crystal & space group & theory & r2SCAN-based critical temperature within the isotropic Migdal–Eliashberg formalism [K] \\
\hline
TaPdPt2 & I4/mmm & isotropic Eliashberg theory in r2SCAN & 0.0 \\